Q: What does r²SCAN give for CrB-type NbB (Cmcm)?
A: The density of states at the Fermi level is 0.23 per eV per atom.

Q: What does r²SCAN give for Pd4IrMg5 (P4/mmm)?
A: The volume per atom is 15.5 A^3/atom.

Task: estimate the r²SCAN result for PaMn2Li3Se6 (C2/m).
Answer: highest spin moment in any atom-centred sphere 4.40 μB

Task: estimate the r²SCAN result for NiUB4 (I4/mmm).
Answer: dNN(B–B) 1.67 Å, NN Ni–B separation 2.08 Å and NN U–B separation 2.75 Å

Q: What does r²SCAN give for In4Mg (P4/mmm)?
A: The ħω_p (intraband, unscreened) is 7.56 eV, the lowest bare plasma energy over all polarisations is 7.13 eV, the lowest plasmon energy ħω_pl is 11.25 eV, the localized surface plasmon resonance quality factor −ε1/ε2 at 633 nm is 3.0, the solar absorptance αs (opaque) is 10 % and the visible transmittance T_vis at a film thickness of 10 nm is 15 %.

Task: estimate the r2SCAN+rVV10 shifted to the HSE06 gap result for Rb2GeP2 (Ibam).
Answer: refractive index na at 589 nm 2.45, refractive index at 589 nm for light polarized along b 2.55 and refractive index along the c axis at 589 nm 2.90

Task: estimate the r²SCAN result for CoSrN (P4_2/mmc).
Answer: EFG tensor eigenvalue Vzz for Sr -9.68 ×10²¹ V/m², EFG asymmetry parameter η at the Sr site 0.00, size of the Sr NMR quadrupolar coupling CQ 71.4 MHz, highest-frequency Sr NQR line 11.9 MHz, EFG tensor eigenvalue Vzz for Co -3.15 ×10²¹ V/m² and EFG asymmetry parameter η at the Co site 0.42

Q: What does r2SCAN+rVV10 give for Cu2SrTe2 (P-3m1) (remark: elastically unstable)?
A: The second-order elastic constant C11 is 96.8 GPa, the second-order elastic constant C12 is 40.4 GPa, the second-order elastic constant C13 is 34.1 GPa, the second-order elastic constant C33 is 93.0 GPa, the second-order elastic constant C44 is -25.5 GPa and the second-order elastic constant C14 is -6.0 GPa.